First-principles data

crystal, case, functional, Wiberg bond order (WBO) of the silicon–germanium bond to the leaving group, IAO atomic charge at the Si centre [e], net atomic charge of the leaving Ge from IAO population analysis [e], Si-F Wiberg bond order (new bond)
intermediate minimum on the reaction profile for Si–Ge scission by HF2⁻ in the water-solvated SiGe model cluster SiH(SiH3)2-GeH3, "3 further explicit waters, etchant at 1 mol/L, associative path; at this point: adduct", ωB97M-V/SMD//B3LYP-D4, 0.78, 0.34, 0.02, 0.23